DFT results

When BAl3N4 (P-43m, #215) is calculated with LDA, the calculated lowest direct bandgap is 3.280 eV.

We ran GGA-PBEsol on Ga4SiO8 (C2/m) and found that its mean distance between the silicon site and the 6 closest atoms is 1.832 Å.